DFT results

According to DFT (LDA), SnSTe (P3m1, No. 156) has a DOS within ~0.2 eV of EF of 0.341 states/eV per atom. According to DFT-HSE06, LiSe (Cmce) has a volume per atom of 19.7 Å³ per atom. According to r²SCAN+D3(BJ), InSnO3 (P-31m, No. 162) has a hole conductivity effective mass (directional harmonic mean) of 0.824 m₀. At the HISS level, Ti3In (P4/mmm, No. 123) (remark: doubtful: the cell is unstable against strain in DFT) shows an incompressibility of 127 GPa. At the DFT-HSE06 level, Ru2Ge (P-62m, No. 189) shows an incompressibility of 259 GPa. At the PET-OMat-S (machine-learned potential) level, YScFe2CGe2 (Cm, No. 8) (remark: without LO-TO splitting) shows a maximum zone-center phonon frequency (no LO-TO splitting) of 910 cm⁻¹. According to OFR2, Hf4Ta4MnRu7 (P-43m, No. 215) has a formation energy per atom of -0.52 eV per atom. According to DFT-r2SCAN, HfTiPtS6 (P3m1, No. 156) has a hole conductivity effective mass (directional harmonic mean) of 1.012 m₀.